First-principles data

When AgAuCu2Sn2 in I4mm, no. 107 (applied [110]–[001] shear of +3.6%) is calculated with HISS+SOC, the density of states within about 0.2 eV of the Fermi level is 0.262 states/eV per atom.
We ran PBEsol+SOC on CoFe2Ni2Pt in P4mm, no. 99 (under biaxial strain of -2.4% in the (110) plane) and found that its density of states within about 0.2 eV of the Fermi level is 1.087 states/eV per atom, its largest spin moment on one atom is 2.710 μB and its largest orbital moment on one atom, in size is 0.077 μB.
When ordered YSb0.2P0.8 in Immm, no. 71 (applied [010]–[001] shear of +6.75%) is calculated with r²SCAN+rVV10+SOC, the density of states within about 0.2 eV of the Fermi level is 0.106 states/eV per atom.
We ran BEEF-vdW on ordered Sn0.5Ge0.5 in P-3m1, no. 164 (+1.6% (0001) biaxial strain, out-of-plane dimension fixed) and found that its density of states within about 0.2 eV of the Fermi level is 0.236 states/eV per atom, its mean Fermi velocity is 3.581 10⁵ m/s, its energy relative to the unstrained cell is 4.391 meV/atom and its mean in-plane stress, positive in tension is 1.375 GPa.
When MgOSc2Y in P4/mmm, no. 123 is calculated with DFT (PBEsol), the density of states within about 0.2 eV of the Fermi level is 0.699 states/eV per atom, the shear modulus (Hill average) is 55.64 GPa, the Young's modulus (Hill average) is 136.5 GPa, the elastic constant C11 is 132.6 GPa, the elastic constant C12 is 67.98 GPa and the elastic constant C13 is 44.82 GPa.
We ran hybrid DFT (HSE06) on Ru2Ta in Cmmm, no. 65 and found that its density of states within about 0.2 eV of the Fermi level is 0.699 states/eV per atom.
When PbPt3 in Pm-3m, no. 221 (in the Pt3Al lattice) is calculated with DFT (r2SCAN), the density of states within about 0.2 eV of the Fermi level is 0.238 states/eV per atom and the mean Fermi velocity is 3.728 10⁵ m/s.
We ran BEEF-vdW on ZnHfAs2 in R-3m and found that its density of states within about 0.2 eV of the Fermi level is 0.308 states/eV per atom and its mean Fermi velocity is 5.600 10⁵ m/s.
When AlNi2Ru3 in P3m1, no. 156 is calculated with DFT (PBEsol), the density of states within about 0.2 eV of the Fermi level is 0.827 states/eV per atom, the shear modulus (Hill average) is 125.9 GPa, the Young's modulus (Hill average) is 323.7 GPa, the elastic constant C11 is 437.0 GPa, the elastic constant C12 is 161.1 GPa and the elastic constant C13 is 154.7 GPa.
When La2PdZn in Amm2, no. 38 is calculated with hybrid DFT (HSE06), the density of states within about 0.2 eV of the Fermi level is 0.888 states/eV per atom and the mean Fermi velocity is 2.694 10⁵ m/s.
We ran DFT (r2SCAN) on ZrNiSn in P63mc (on the lattice of ZrPdSn) and found that its density of states within about 0.2 eV of the Fermi level is 0.204 states/eV per atom.
When Ge2PdRuSr in I-4m2, no. 119 (in the SrNiRuGe2 lattice) is calculated with GAM, the density of states within about 0.2 eV of the Fermi level is 0.412 states/eV per atom.
When N2OSnV4 in P-6m2, no. 187 (in the Ti4SnN2O lattice) is calculated with DFT (PBEsol), the density of states within about 0.2 eV of the Fermi level is 1.029 states/eV per atom.
We ran r²SCAN+rVV10 on ScNbMoGa in P4mm (+1% biaxial strain in the (110) plane) and found that its density of states within about 0.2 eV of the Fermi level is 0.657 states/eV per atom, its mean Fermi velocity is 3.389 10⁵ m/s, its energy relative to the unstrained cell is 2.123 meV/atom and its mean in-plane stress, positive in tension is 1.964 GPa.
When AgGa2InLa in Imm2, no. 44 is calculated with PBEsol+D3, the density of states within about 0.2 eV of the Fermi level is 0.266 states/eV per atom.
When AlMnNiRu in F-43m, no. 216 (+2.25% [001] uniaxial strain, lateral dimensions fixed) is calculated with SCAN+rVV10, the density of states within about 0.2 eV of the Fermi level is 0.476 states/eV per atom, the mean Fermi velocity is 1.828 10⁵ m/s, the spin polarisation near the Fermi level is 79.01 %, the largest spin moment on one atom is 3.459 μB, the energy relative to the unstrained cell is 5.960 meV/atom and the uniaxial stress, positive in tension is 6.510 GPa.
We ran r²SCAN+D3(BJ) on BaIn2Sb in P4mm, no. 99 and found that its density of states within about 0.2 eV of the Fermi level is 0.238 states/eV per atom and its mean Fermi velocity is 6.485 10⁵ m/s.
We ran HISS on GaNi2Pt in P4/mmm, no. 123 (remark: doubtful: it relaxed to a cell whose proportions differ from the given one's by over 8%) and found that its density of states within about 0.2 eV of the Fermi level is 0.298 states/eV per atom, its spin polarisation near the Fermi level is -26.24 % and its largest spin moment on one atom is 0.856 μB.
When GaGeSb in P-3m1 is calculated with r²SCAN+SOC, the density of states within about 0.2 eV of the Fermi level is 0.044 states/eV per atom.
We ran DFT (r2SCAN) on ordered Sc3Ta0.5Nb0.5O in Fm-3m, no. 225 and found that its density of states within about 0.2 eV of the Fermi level is 1.250 states/eV per atom.
We ran hybrid DFT (HSE06) on Lu2NiRh in P4/mmm, no. 123 (remark: doubtful) and found that its density of states within about 0.2 eV of the Fermi level is 0.369 states/eV per atom.
We ran PBEsol+U+SOC on GdInPd2 in Fm-3m, no. 225 and found that its density of states within about 0.2 eV of the Fermi level is 0.562 states/eV per atom, its largest spin moment on one atom is 6.882 μB and its largest orbital moment on one atom, in size is 0.002 μB.
We ran optB88-vdW on Ge3SiC4 in Pm and found that its density of states within about 0.2 eV of the Fermi level is 0.228 states/eV per atom.
We ran optB88-vdW on BaCa2IrLa in P4/mmm, no. 123 (in the BaCa2LaNi lattice) and found that its density of states within about 0.2 eV of the Fermi level is 0.842 states/eV per atom.
When Au3Ca2Sr in P4/mmm, no. 123 (in the SrCa2Zn3 lattice) is calculated with WC, the density of states within about 0.2 eV of the Fermi level is 0.696 states/eV per atom.
When NiCu2 in P-3m1 (+0.75% uniaxial strain along [11-20]) is calculated with hybrid DFT (HSE06), the density of states within about 0.2 eV of the Fermi level is 0.389 states/eV per atom, the mean Fermi velocity is 7.141 10⁵ m/s, the energy relative to the unstrained cell is -0.103 meV/atom and the uniaxial stress, positive in tension is 0.833 GPa.
We ran DFT (PBEsol) on La3OSn in Pm-3m, no. 221 and found that its density of states within about 0.2 eV of the Fermi level is 0.861 states/eV per atom, its shear modulus (Hill average) is 39.86 GPa, its Young's modulus (Hill average) is 102.3 GPa, its elastic constant C11 is 141.5 GPa, its elastic constant C12 is 47.08 GPa and its elastic constant C44 is 35.60 GPa.
When Ga2IrSc in Cmcm, no. 63 (at 6 GPa) is calculated with HISS, the density of states within about 0.2 eV of the Fermi level is 0.428 states/eV per atom.
When Au5Pd in R32, no. 155 is calculated with DFT (PBEsol), the density of states within about 0.2 eV of the Fermi level is 0.315 states/eV per atom.
When Ge2NiSnSr in I4mm, no. 107 is calculated with DFT (r2SCAN), the density of states within about 0.2 eV of the Fermi level is 0.370 states/eV per atom, the Drude plasma energy (mean over directions) is 5.115 eV, the Drude plasma energy (in the basal plane) is 5.511 eV, the Drude plasma energy (along c) is 4.215 eV, the resistivity times mean free path, ρλ (mean over directions) is 14.74 10⁻¹⁶ Ω m² and the resistivity times mean free path, ρλ (in the basal plane) is 12.91 10⁻¹⁶ Ω m².
When CInTaTi in P63mc, no. 186 is calculated with DFT (r2SCAN), the density of states within about 0.2 eV of the Fermi level is 0.320 states/eV per atom.
When Zr4PtCu in I422 is calculated with MS-PBEl, the density of states within about 0.2 eV of the Fermi level is 1.082 states/eV per atom.